[HSE06] N-vacancy center plus extra F in the near-interface region of the Si₃N₄/Si(001) structure, 2.1 angstroms inside the Si₃N₄ (amorphous) from interface 1 (remark: one site in one model; a lower state of another sort isn't counted; includes a wider rearrangement of the stack; the defect moves or rebonds away from this site; not checked against measurements): E_bind (isolated F atom reference, EF = E_VBM(Si), > 0 if bound) = 7.04 eV, binding energy Eb with respect to a free F atom (EF at Si mid-gap, Eb > 0 if bound) = 7.61 eV
[HISS] interfacial N dangling bond backed by three Ga, with F added, in Al₂O₃/Al₀.₂₅Ga₀.₇₅N(0001), in the Al₀.₂₅Ga₀.₇₅N, 1.2 Å away from interface 2 with Al₂O₃, nitrogen face (000-1) (remark: one site in one model; the site was built around H, so may be tight; a lower structure may be missing; the passivant doesn't stay bonded at the defect; the defect moves or rebonds away from this site; its depth differs with its charge; not checked against measurements): detachment energy of fluorine as a free atom, with the charge state staying at -1 = 3.11 eV, F binding energy relative to the gas-phase atom (positive when bound, EF midway between the VBM and CBM of Al₀.₂₅Ga₀.₇₅N) = 3.11 eV, energy cost of removing the bound F as a free atom with EF at the conduction band edge of Al₀.₂₅Ga₀.₇₅N = 5.28 eV
[r2SCAN] F-decorated V_O near the interface between the (100) face of orthorhombic Hf₀.₅Zr₀.₅O₂ and amorphous SiO₂, 3.0 Å from interface 1, on the orthorhombic Hf₀.₅Zr₀.₅O₂ side (remark: one site in one model; a nearby site is lower; a lower state of another sort isn't counted; not checked against measurements): binding energy (positive if bound) relative to a free F atom (Fermi level at the VBM of orthorhombic Hf0.5Zr0.5O2) = 3.82 eV, binding energy (positive if bound) relative to a free F atom (Fermi level at mid-gap of orthorhombic Hf0.5Zr0.5O2) = 6.05 eV
[r2SCAN] O vacancy with added F near the interface of SiO₂ on the polar faces of 4H-SiC, a-SiO₂, 0.7 Å from interface 2 with the C-terminated (000-1) face of 4H-SiC (remark: one site in one model; its depth differs with its charge; not checked against measurements): detachment energy of fluorine as a free atom, with the charge state staying at 0 = 4.94 eV, detachment energy of fluorine as a free atom, with the charge state staying at -1 = 6.93 eV, F binding energy EB w.r.t. the free atom in the p-type limit (EF at the VBM of 4H-SiC, positive means bound) = 4.94 eV, energy gain on capture of a neutral F atom from vacuum (Fermi level at the centre of the 4H-SiC gap, positive if exothermic) = 4.94 eV, BE w.r.t. free F atom (positive = bound, EF at 4H-SiC CB edge) = 6.15 eV
[r2SCAN] N on O's site with added F near the interface of amorphous SiO2 on amorphous InGaZnO4, 1.3 Å into the amorphous InGaZnO4 from interface 1 (remark: one site in one model; includes a wider rearrangement of the stack; its depth differs with its charge; not checked against measurements): detachment energy of fluorine as a free atom, with the charge state staying at 0 = 2.74 eV
[HISS] an N dangling bond (backed by two Si) with added F near the interface of Si3N4 on the polar faces of Al0.25Ga0.75N, 1.8 Å into the amorphous Si3N4 from interface 2, the N face, (000-1), of Al0.25Ga0.75N against Si3N4 (remark: one site in one model; the site was built around H, so may be tight; a lower structure may be missing; the passivant doesn't stay bonded at the defect; the defect moves or rebonds away from this site; not checked against measurements): F binding energy relative to the gas-phase atom (positive when bound, EF midway between the VBM and CBM of Al₀.₂₅Ga₀.₇₅N) = 2.40 eV, energy cost of removing the bound F as a free atom with EF at the conduction band edge of Al₀.₂₅Ga₀.₇₅N = 4.70 eV
[HISS] N vacancy with added F near the interface of Si₃N₄ on the polar faces of GaN, 1.5 Å from the Ga-face GaN (0001) interface (interface 1) into the amorphous Si₃N₄ (remark: one site in one model; the defect moves or rebonds away from this site; not checked against measurements): detachment energy of fluorine as a free atom, with the charge state staying at +1 = 4.30 eV, detachment energy of fluorine as a free atom, with the charge state staying at 0 = 6.01 eV, F binding energy Eb (free-atom reference, EF at the GaN VBM, positive = bound) = 6.87 eV, F binding energy relative to the gas-phase atom (positive when bound, EF midway between the VBM and CBM of GaN) = 4.96 eV, energy cost of removing the bound F as a free atom with EF at the conduction band edge of GaN = 4.32 eV
[HSE06] regular Ge-Ge bond with an added F atom near the GeO₂/Ge(001) interface, 1.1 Å from interface 1 on the Ge side (remark: one site in one model; not checked against measurements): detachment energy of fluorine as a free atom, with the charge state staying at 0 = 2.86 eV, E_bind (isolated F atom reference, EF = E_VBM(Ge), > 0 if bound) = 3.38 eV, binding energy Eb with respect to a free F atom (EF at Ge mid-gap, Eb > 0 if bound) = 3.11 eV, binding energy Eb with respect to a free F atom (EF at the Ge CBM, Eb > 0 if bound) = 3.45 eV
[r2SCAN] O vacancy with added F near the amorphous HfO₂/amorphous Al₂O₃ interface, 1.9 angstroms inside the HfO₂ (amorphous) from interface 1 (remark: one site in one model; not checked against measurements): detachment energy of fluorine as a free atom, with the charge state staying at 0 = 6.90 eV, detachment energy of fluorine as a free atom, with the charge state staying at -1 = 6.76 eV, binding energy with respect to atomic F (positive = exothermic binding) at EF = EC of amorphous HfO₂ = 6.06 eV
[HISS] an In dangling bond (backed by two P and one O) with added F near the interface of HfO2 on In-terminated InP(001), 1.0 Å into the InP from interface 2, the lower cation-terminated (001) face of InP against HfO2 (remark: one site in one model; the site was built around H, so may be tight; a lower structure may be missing; the passivant doesn't stay bonded at the defect; the defect moves or rebonds away from this site; its depth differs with its charge; not checked against measurements): F binding energy Eb (free-atom reference, EF at the InP VBM, positive = bound) = 4.93 eV, F binding energy relative to the gas-phase atom (positive when bound, EF midway between the VBM and CBM of InP) = 4.08 eV
[HSE06] missing O atom with added F near the Al₂O₃-on-As-terminated-GaAs(001) interface, 1.8 Å from the upper As-terminated (001) face of GaAs, interface 1, into amorphous Al₂O₃ (remark: one site in one model; includes a wider rearrangement of the stack; its depth differs with its charge; not checked against measurements): detachment energy of fluorine as a free atom, with the charge state staying at -1 = 6.22 eV, F binding energy relative to the gas-phase atom (positive when bound, EF midway between the VBM and CBM of GaAs) = 5.33 eV, energy cost of removing the bound F as a free atom with EF at the conduction band edge of GaAs = 5.96 eV
[HISS] V_O–F complex near the Al₂O₃/GaN(0001) interface, 1.1 Å from the N-face GaN (000-1) interface (interface 2) into the amorphous Al₂O₃ (remark: one site in one model; not checked against measurements): detachment energy of fluorine as a free atom, with the charge state staying at +1 = 7.24 eV